Computed values

Within r2SCAN meta-GGA, PdPt2Si (Cmcm) is found to have a density of 14.20 g/cm³, an energy above competing phases of -3 meV/atom, a cohesive energy of 5.64 eV/atom and a states at Fermi level of 0.35 per eV per atom. Rb4Ag33Cl2 (P-3) was studied in r²SCAN+rVV10, where its density equals 7.47 g/cm³, its energy above competing phases equals 36 meV/atom, its cohesive energy equals 3.03 eV/atom and its states at Fermi level equals 0.24 per eV per atom. Within r2SCAN meta-GGA, SnMg7ScCa (P4/nmm) is found to have a density of 2.53 g/cm³, an energy above competing phases of 105 meV/atom, a cohesive energy of 2.25 eV/atom and a states at Fermi level of 0.49 per eV per atom. Within r2SCAN meta-GGA, TaRuO4 (I41md) is found to have a density of 8.54 g/cm³, an energy above competing phases of 33 meV/atom, a cohesive energy of 6.49 eV/atom and a states at Fermi level of 0.08 per eV per atom. Within r2SCAN meta-GGA, HgScB (R-3m) is found to have a density of 8.85 g/cm³, an energy above competing phases of 68 meV/atom, a cohesive energy of 4.12 eV/atom and a states at Fermi level of 0.72 per eV per atom. Within r2SCAN meta-GGA, ZnPd6Zr (P4/mmm) is found to have a density of 10.77 g/cm³, an energy above competing phases of 10 meV/atom, a cohesive energy of 4.59 eV/atom and a states at Fermi level of 0.52 per eV per atom. ZrSnS3 (Pnma) was studied in r²SCAN+rVV10, where its density equals 4.24 g/cm³, its energy above competing phases equals -15 meV/atom and its cohesive energy equals 5.04 eV/atom. Experiment gives ZrSnS3 (Pnma) a density of 4.302 g/cm³ (orthorhombic, calculated from X-ray cell). LiZn2BO4 (I-4) was studied in r2SCAN meta-GGA, where its density equals 4.76 g/cm³ and its cohesive energy equals 4.81 eV/atom. Al15Cu3TeS23 (P1) was studied in r²SCAN+rVV10, where its density equals 2.81 g/cm³, its energy above competing phases equals 41 meV/atom and its cohesive energy equals 4.50 eV/atom. Within r2SCAN meta-GGA, Rh2GaO6 (P42/mnm) is found to have a density of 6.69 g/cm³, an energy above competing phases of 54 meV/atom, a cohesive energy of 4.58 eV/atom and a states at Fermi level of 0.23 per eV per atom. Within DFT (PBEsol), TiMo2In2C2 (P63/mmc) is found to have a density of 8.25 g/cm³, an energy above competing phases of 17 meV/atom and a states at Fermi level of 0.42 per eV per atom. Ta3CuC2 (P63/mmc) was studied in r2SCAN meta-GGA, where its density equals 13.52 g/cm³, its cohesive energy equals 7.58 eV/atom and its states at Fermi level equals 0.316 per eV per atom. ZnLi2Se2 (Pmm2) was studied in r²SCAN+rVV10, where its density equals 4.04 g/cm³, its energy above competing phases equals 43 meV/atom and its cohesive energy equals 3.20 eV/atom. Sc2Cu2O5 (Pna21) was studied in DFT (PBEsol), where its density equals 4.94 g/cm³ and its energy above competing phases equals 69 meV/atom. Within r2SCAN meta-GGA, Bi2O3 (Pa-3) is found to have a density of 8.49 g/cm³, an energy above competing phases of 28 meV/atom and a cohesive energy of 3.87 eV/atom. Experimentally, Bi2O3 (P21/c) has a cohesive energy of 1735.6 kJ/mol (298.15 K, enthalpy of atomisation at 298 K). Experimentally, Bi2O3 (monoclinic, P21/c) has a density of 9200 kg/m³. Re2B2C (P63/mmc) was studied in r2SCAN meta-GGA, where its density equals 14.34 g/cm³, its cohesive energy equals 7.26 eV/atom and its states at Fermi level equals 0.23 per eV per atom.